DFT results

Compound & Theory & Result \\
\hline
oxygen on Be(0001) at -1.2% strain & PET-MAD (a learned potential) & adsorption energy E$_{ads}$ of O at 1/4 monolayer -4.43 eV; O adsorption energy (θ = 1/4 → 1/2 ML) -4.30 eV; adsorption energy E$_{ads}$ of the O added between 1/2 and 1 ML -2.41 eV; perpendicular stretch frequency ν$_{⊥}$ of O adatoms at 1/4 ML 497 1/cm \\
O on the Pt(111) surface under +2% strain following a 1000 L O$_{2}$ exposure at 250 K & kinetic Monte Carlo on r2SCAN (our DFT code) & oxygen surface coverage 0.25 ML \\
Σ5(210) grain boundary in molybdenum with oxygen replacing the host atom at both the large-volume and the small-volume site & r2SCAN (our DFT code, on a learned potential's structure) & RA 1.938 fΩ m² \\
atomic oxygen on a +7.5% strained Ag(111) surface & r2SCAN (our DFT code, free layers: 2, k points: 12, layers: 4) & adsorption energy E$_{ads}$ of O at 1/4 monolayer -0.927 eV; adsorption-induced work-function shift ΔΦ at θ = 1/4 ML 0.95 eV \\
oxygen on a monolayer of Rh on Ru(0001) at +3% strain & the mean of r2SCAN and BEEF-vdW & adsorption energy E$_{ads}$ of O at 1/4 monolayer -1.90 eV; O adsorption energy (θ = 1/4 → 1/2 ML) -1.39 eV; adsorption energy E$_{ads}$ of the O added between 1/2 and 1 ML -0.924 eV; adsorption-induced work-function shift ΔΦ at θ = 1/4 ML 0.47 eV; perpendicular stretch frequency ν$_{⊥}$ of O adatoms at 1/4 ML 420 1/cm; energy to exchange the top two layers with adsorbed oxygen -0.029 eV atom⁻¹ \\
substitutional arsenic impurity at the a-Ti$_{0.33}$(Si,Ge)0.67-on-Si$_{0.5}$Ge$_{0.5}$ contact (sample 4, atomic plane 4, Si site 1, first shell of 1 Ge and 3 Si) & a tunnelling model on r2SCAN (VASP, relaxed) & log₁₀[ρ$_{c}$/(Ω cm²)] -9.49 \\
In in a void of the film (site 3, with 4 Ti, 3 Ge and 3 Si as neighbours) at a contact of amorphous Ti0.50(Si,Ge)0.50 on Si0.5Ge0.5, sample 17 & HSE06 (our DFT code, unrelaxed) & segregation energy with respect to a bulk site 0.488 eV; change in n-type Schottky barrier height 0.023 eV \\
O/Re(1 ML)/Pt/Pd(111) (ε = -2%) & the mean of r2SCAN and BEEF-vdW & adsorption energy E$_{ads}$ of O at 1/4 monolayer -3.33 eV; O adsorption energy (θ = 1/4 → 1/2 ML) -3.21 eV; adsorption energy E$_{ads}$ of the O added between 1/2 and 1 ML -2.91 eV; adsorption-induced work-function shift ΔΦ at θ = 1/4 ML -0.13 eV; perpendicular stretch frequency ν$_{⊥}$ of O adatoms at 1/4 ML 523 1/cm; energy to exchange the top two layers with adsorbed oxygen 0.80 eV atom⁻¹ \\
selenium incorporated in the film on the Si site surrounded by 4 Ti and 3 Si atoms (site 1) in wide sample 1 of silicon contacted with amorphous Ti$_{0.50}$Si$_{0.50}$ & PET-MAD (a learned potential, unrelaxed) & segregation energy with respect to a bulk site -1.03 eV \\
Si hopping along Si³⁺-NH(for O)-Si⁴⁺ at a Si(110)/SiO2 interface, model D (across 3: Si-O-Si 125°) at +2.0% strain & PET-MAD (a learned potential) & net energy change on hopping 0.536 eV; diffusion barrier 1.49 eV \\
(20$\bar{2}$1) grain boundary in ruthenium where O occupies void 1, B occupies void 3 and another O replaces the host atom at the spacious site & PET-MAD (a learned potential) & energy of segregation per defect -1.29 eV; grain-boundary free volume 1.17 Å \\
one lead atom moving along the Ge-Si¹⁺-O linkage (Si⁰ replaced by Ge) at an interface between Si(110) and SiO$_{2}$ (model C, entry 45, 2.39 Å Si-Si bond, 141° Si-O-Si angle) strained by +3.2% & HSE06 & E$_{f}$ (relative to the atom in c-Si) 3.15 eV; net energy change on hopping -1.90 eV \\